Computed values

With r²SCAN, we obtain for monoclinic Ti₄GaCuZn₆ in P2/m, No. 10 (superlattice with a 1 + 1 repeat) a mean distance from Ga to its 6 nearest neighbours of 2.535 Å and a mean distance from Cu to its 6 nearest neighbours of 2.467 Å.
With HSE, we obtain for triclinic ScGaNb₂O₈ in P-1, No. 2 (superlattice with a 2 + 2 repeat) a mean distance from Ga to its 6 nearest neighbours of 2.013 Å.